First-principles data

Q: What does HSEsol give for Nb2Pd (P4/nmm) (remark: without LO-TO splitting)?
A: The highest optical phonon frequency at Γ is 253 cm-1.